First-principles data

Q: What does r2SCAN ΔSCF on r2SCAN+rVV10 geometries give for a Cl atom (bonded to Al of the surface) of reacted SiMeCl3 (split into CH3Cl2Si (on Al and O) and Cl (on Al)) on bare, unpassivated (0001) surface of the α polymorph of Al2O3 (coverage = 0.73/nm2) (remark: not checked against measurements; other products may be lower)?
A: The core-level Cl 2p3/2 binding-energy shift (relative to Cl bonded to Si in gaseous SiMeCl3) is -3.27 eV, the initial-state part of the Cl 2p3/2 shift (relative to Cl bonded to Si in gaseous SiMeCl3) is -2.50 eV and the final-state (screening) part of the Cl 2p3/2 shift (relative to Cl bonded to Si in gaseous SiMeCl3) is -0.77 eV.

Q: What does PBEsol ΔSCF on r2SCAN+rVV10 geometries give for a Cl atom (bonded to Ga of the surface) of reacted SiCl4 (split into Cl3Si (on As) and Cl (on Ga)) on pristine GaAs(110) (coverage = 0.74/nm2) (remark: not checked against measurements; other products may be lower)?
A: The ΔBE(Cl 2p3/2) vs. Cl bonded to Si in SiCl4(g) is -3.80 eV.

Q: What does RPBE ΔSCF on r2SCAN+rVV10 geometries give for a Cl atom (in ClSi; bonded to Si) of reacted SiCl2 (split into ClSi (on Ir) and Cl (on Ir)) on uncovered (111) face of iridium (coverage = 0.98/nm2) (remark: not checked against measurements; other products may be lower)?
A: The Cl 2p3/2 core-level shift (CLS) from Cl bound to Si in gas-phase SiCl2 after conversion to the vacuum scale by adding the adsorbate-free surface's work function is -1.57 eV.

Task: estimate the PBEsol ΔSCF on r2SCAN+rVV10 geometries result for a Cl atom (in Cl3Hf; bonded to Hf, and to Si of the surface; one of 2 alike) of reacted HfCl4 (split into Cl3Hf (on Co and Si) and Cl (on Co and Si)) on bare CoSi2(111), ending in a Si-Co-Si trilayer (coverage 0.91 per nm²) (remark: not checked against measurements; other products may be lower).
Answer: Cl 2p3/2 core-level shift (CLS) from Cl bound to Hf in gas-phase HfCl4 after conversion to the vacuum scale by adding the adsorbate-free surface's work function -2.09 eV

Task: estimate the r2SCAN ΔSCF on r2SCAN+rVV10 geometries result for a Cl atom (in ClTi; bonded to Ti, and to Mo of the surface) of the adsorbed product of the step TiCl2* → TiCl* + Cl* (earlier: TiCl4 dissociates at its bond to Cl, then the fragment gives Cl to the face) on uncovered (110) face of molybdenum (coverage = 0.89/nm2) (remark: not checked against measurements; the product may have lower forms).
Answer: Cl 2p3/2 core-level shift (CLS) from Cl bound to Ti in gas-phase TiCl4 after conversion to the vacuum scale by adding the adsorbate-free surface's work function -2.47 eV, initial-state Cl 2p3/2 chemical shift referenced to Ti-bonded Cl in the free TiCl4 molecule, after adding the surface's pre-adsorption work function -0.10 eV and final-state relaxation contribution to the Cl 2p3/2 chemical shift from chlorine bonded to titanium in the free TiCl4 molecule, vacuum-referenced by adding the adsorbate-free surface's work function -2.37 eV

Task: estimate the r2SCAN ΔSCF on r2SCAN+rVV10 geometries result for a Cl atom (bonded to W, and to Si of the surface; one of 2 alike) of intact adsorbed WOCl4 on pristine (010) facet of Pnma NiSi (smallest lattice constant b) (coverage = 0.89/nm2) (remark: not checked against measurements; the thin slab distorts; the surface is metastable, as it has a lower form; at best metastable, as a reacted form is lower).
Answer: Cl 2p3/2 core-level shift (CLS) from Cl bound to W in gas-phase WOCl4 after conversion to the vacuum scale by adding the adsorbate-free surface's work function -2.14 eV, initial-state Cl 2p3/2 chemical shift referenced to W-bonded Cl in the free WOCl4 molecule, after adding the surface's pre-adsorption work function 0.05 eV and final-state relaxation contribution to the Cl 2p3/2 chemical shift from chlorine bonded to tungsten in the free WOCl4 molecule, vacuum-referenced by adding the adsorbate-free surface's work function -2.19 eV

Task: estimate the r2SCAN ΔSCF on r2SCAN+rVV10 geometries result for a Cl atom (bonded to Ru of the surface) of reacted Cl2 (split into 2 × Cl (on Ru)) on Ru(0001) with 1 ML of H in fcc sites (coverage = 0.99/nm2) (remark: not checked against measurements; other products may be lower).
Answer: ΔE_B(Cl 2p3/2) vs. Cl bonded to Cl in Cl2(g), Φ of the adsorbate-free surface added -6.48 eV, initial-state contribution to the Cl 2p3/2 core-level shift relative to Cl bonded to Cl in gas-phase Cl2 (work function of the adsorbate-free surface added) -2.72 eV and final-state part of ΔBE(Cl 2p3/2) vs. Cl bonded to Cl in Cl2(g) (work function Φ of the adsorbate-free surface added) -3.76 eV

Task: estimate the PBEsol ΔSCF on r2SCAN+rVV10 geometries result for a Cl atom (in Cl3HMo; bonded to Mo; accepting 2 H bonds from O; one of 3 alike) of the adsorbed product of the step O-MoCl4* + AlHMe2 → O-MoHCl3* + AlMe2Cl (earlier: MoCl5 binds at O-H and loses Cl as HCl) on α-cristobalite SiO2(101) surface with 4.9 single silanol groups per nm² (coverage = 0.61/nm2) (remark: not checked against measurements; the product may have lower forms).
Answer: ΔBE(Cl 2p3/2) vs. Cl bonded to H in HCl(g) -2.19 eV

Task: estimate the PBEsol ΔSCF on r2SCAN+rVV10 geometries result for a Cl atom (bonded to 3 Pd of the surface) of the adsorbed product of the step MoO2Cl2 → MoO2Cl* + Cl* on uncovered (111) face of palladium (coverage = 0.95/nm2) (remark: not checked against measurements; the product may have lower forms).
Answer: Cl 2p3/2 core-level shift (CLS) from Cl bound to Mo in gas-phase MoO2Cl2 after conversion to the vacuum scale by adding the adsorbate-free surface's work function -3.07 eV

Task: estimate the PBEsol ΔSCF on r2SCAN+rVV10 geometries result for a Cl atom (bonded to Al of the surface) of reacted MoO2Cl2 (split into ClMoO2 (on Al and N) and Cl (on Al)) on pristine AlN(10-10) (coverage = 1.08/nm2) (remark: not checked against measurements; other products may be lower).
Answer: ΔBE(Cl 2p3/2) vs. Cl bonded to Mo in MoO2Cl2(g) -3.70 eV

Task: estimate the r2SCAN ΔSCF on r2SCAN+rVV10 geometries result for a Cl atom (bonded to Al and 2 Ru of the surface) of reacted ClF3 (split into Cl (on Al and Ru), F (on Al and Ru) and 2 × F (on Al)) on pristine RuAl(110) (coverage = 1.00/nm2) (remark: not checked against measurements; other products may be lower).
Answer: work-function-corrected Cl 2p3/2 binding energy shift vs. Cl with 3 bonded F neighbours in ClF3 vapour (Φ of the adsorbate-free surface added) -9.25 eV, chlorine 2p3/2 chemical shift (initial-state part, relative to chlorine bonded to 3 F in ClF3 vapour, after adding the work function of the surface without adsorbates) -5.38 eV and core-hole relaxation component of the chlorine 2p3/2 binding energy shift relative to Cl bonded to 3 F in an isolated ClF3 molecule, vacuum-aligned by adding the work function of the adsorbate-free slab -3.87 eV

Q: What does PBEsol ΔSCF on r2SCAN+rVV10 geometries give for a Cl atom (in Cl2MoO2; bonded to Mo; one of 2 alike) of reacted MoO2Cl2 (turned into Cl3MoO2 (with Cl from the slab, on Si)) on Si(100)-(2×1) with two Cl atoms per dimer, one at each end (coverage = 0.85/nm2) (remark: not checked against measurements; other products may be lower; less sure, as electrons probably drifted into a level that the hole pulls down)?
A: The ΔBE(Cl 2p3/2) vs. Cl bonded to Mo in MoO2Cl2(g) is -2.85 eV.

Task: estimate the HSE06 ΔSCF on r2SCAN+rVV10 geometries result for a Cl atom (in C3H7Cl2Si; bonded to Si; one of 2 alike) of the adsorbed product of the step N-H* + Si(nPr)Cl3 → N-Si(nPr)Cl2* + HCl on (0001) surface of β-Si3N4 with NH2 and NH coverages of 6.0 and 6.0 nm⁻² (coverage = 0.67/nm2) (remark: not checked against measurements; the product may have lower forms).
Answer: core-level Cl 2p3/2 binding-energy shift (relative to Cl bonded to Si in gaseous Si(nPr)Cl3) -2.18 eV

Task: estimate the PBEsol ΔSCF on r2SCAN+rVV10 geometries result for a Cl atom (bonded to Al and 2 Ni of the surface) of reacted PCl3 (split into P (on Al and Ni) and 3 × Cl (on Al and Ni)) on pristine NiAl(110) (coverage = 1.08/nm2) (remark: not checked against measurements; other products may be lower).
Answer: Cl 2p3/2 core-level shift (CLS) from Cl bound to P in gas-phase PCl3 after conversion to the vacuum scale by adding the adsorbate-free surface's work function -2.55 eV

Task: estimate the PBEsol ΔSCF on r2SCAN+rVV10 geometries result for a Cl atom (bonded to Zr) of intact adsorbed ZrCl4 on amorphous HfO2 with 6.7 OH per nm² (coverage 0.84 per nm²) (remark: not checked against measurements; one small patch, and a learned potential made the glass; a bond of the surface opens).
Answer: ΔBE(Cl 2p3/2) vs. Cl bonded to Zr in ZrCl4(g) -3.03 eV

Task: estimate the HSE06 ΔSCF on r2SCAN+rVV10 geometries result for a Cl atom (in BCl2; bonded to B; one of 2 alike) of reacted BCl3 (split into BCl2 (on N) and Cl (on Ga)) on bare GaN(10-10) (coverage 1.01 per nm²) (remark: not checked against measurements; other products may be lower).
Answer: ΔBE(Cl 2p3/2) vs. Cl bonded to B in BCl3(g) -1.20 eV